DFT results

HSE06-D3(BJ)//r2SCAN+rVV10 predicts that the etch step (*Si)SnF3 + *Si-F → *Si + *Si + SnF4(g) (SnF4 leaving, with a neighbour's F; once the site has reacted with 2 F2; Sn in place of the reacting Si atom) on F-terminated Si(100)-(2×1) (one F per dimer atom) (1.18 nm² cell) (remark: its k-points omit Γ, so the gap may be too wide) has a calculated E_gap (thin slab, incl. surface states, before reaction) of 2.09 eV, a HOMO level of the slab before the etch step (E_vac = 0) of -7.54 eV and a LUMO level of the slab before the etch step (E_vac = 0) of -5.46 eV.

r2SCAN+rVV10 gives the etch step (*O)3SiBr + HCl(g) → (*O)2SiBrCl + *OH (HCl breaking the Si-O back bond) on α-cristobalite SiO2(101) surface with 4.9 single silanols/nm² (1.63 nm² cell) a calculated E_gap (thin slab, incl. surface states, before reaction) of 6.37 eV, a calculated energy gap Eg of the thin slab with its surface states at the transition state of 4.91 eV and a calculated electronic gap of the thin slab model with surface-bound products, counting surface states of 5.71 eV.